Calculated properties

Crystal, System, Functional, Remark, Quadrupole coupling constant C_Q of ¹¹⁵In [MHz]
amorphous In-Ga oxide (In:Ga = 1:2), "In atom (bonded to 5 O; 3.82 Å from the defect) at an O vacancy holding one H (charge +1; as H on metal; the missing O was bonded to 2 In and 1 Ga; nearest metals Ga at 1.7 Å, In at 2.1 Å, In at 2.3 Å, Ga at 3.4 Å and Ga at 3.5 Å)", LAK on r2SCAN geometries, "such values missed their lab check, which had only other elements; a learned potential made the glass", 148